Task: estimate the RPBE//r²SCAN+rVV10 result for the reaction O-SiH(NMe2)2* + MeOH → O-SiH(NMe2)(OMe)* + HNMe2 (co-reactant's ligand exchange; following O-H* + SiH(NMe2)3 → O-SiH(NMe2)2* + HNMe2; the grafted Si is bonded to one O of the surface) on α-cristobalite SiO2(101) with 4.9 single silanols per nm² (1.63 nm² cell) (remark: not checked against measurements).
Answer: energy change on reactant adsorption (adsorbed minus separated) -0.26 eV, energy of the separated products relative to the separated reactants -0.57 eV, energy of the separated products relative to the separated reactants for the best site identified -0.66 eV, ΔE (separated reactants → adsorbed products, before desorption) -0.48 eV and desorption energy of the gas-phase product -0.10 eV